Calculated properties

Compound & Functional & Remark & ΔE_ads (negative for stable adsorption) [eV] & Energy of formation from CH4(g), H2O(g) and H2(g) [eV] \\
\hline
HCHO on the (001) face of Al/Cu-terminated η2-CuAl in the b < c < a setting & r²SCAN+rVV10//rev-vdW-DF2 & the same calculation in rev-vdW-DF2 missed its lab check & -2.23 & 0.38 \\